Simulation summary

- antipolar orthorhombic (Pbca) ZrO2 with Si on 6.25% of the cation sites, with the dopants filling adjacent cation planes in turn, normal to the polar phase's c axis, stress-free, Zr30Si2O64 cell: r²SCAN+rVV10 Q_Bader(Si), mean 3.30 e, Q_Bader(Zr), mean 2.69 e, Q_Bader(O), mean -1.36 e